First-principles data

Bi2Se2Te, isolated sheet, two layers, parallel, Se over Te by LAK → electron affinity (EA) 4.50 eV
Pb2CSi (P-4m2) by PET-OMAD-S (machine-learned potential) → E_f 1.10 eV atom⁻¹
BiSbTe3, isolated sheet, two layers, parallel, Te over Sb by PBE+D3 (remark: doubtful) → valence band maximum below the vacuum level 4.95 eV
SnGe3Se2S2 (Pm), 2 + 2 superlattice by mBJ → calculated E_gap 0.16 eV
CaLa (P4/nmm), 2 + 2 superlattice by PBE+D3 → density of states within about 0.4 eV of the Fermi energy 1.351 states/eV per atom
MoWGe2Si2 (P4mm), 2 + 2 superlattice by LDA → calculated E_gap 0.00 eV
La2Te2BrCl (Pmc21), 1 + 1 superlattice by GGA-PBE → CBM effective mass 0.56 mₑ
TiCoSi (Pnma) by WC → density of states within about 0.4 eV of the Fermi energy 0.762 states/eV per atom